Task: estimate the r2SCAN result for YBe5 (P6/mmm).
Answer: net spin moment 0.00 μB/atom